Crystal & Space group & Theory & Result \\
\hline
U2AmO6 (uranium americium oxide) & No. 3 & HSE06 & computed least direct gap 1.27 eV \\
HI3O8 & No. 14 & HSE06 & computed least direct gap 3.76 eV; computed band gap with spin-orbit coupling 3.66 eV; computed least direct gap with spin-orbit coupling 3.70 eV \\